Computed values

According to r2SCAN+rVV10, Ti2CS (space group P63/mmc) (face: (0 0 1), rich: S) has a surface energy of the most stable (001) termination in the S-rich limit of 1.17 J m-2 and a work function of the energetically preferred (001) termination in the sulfur-rich limit of 5.76 eV.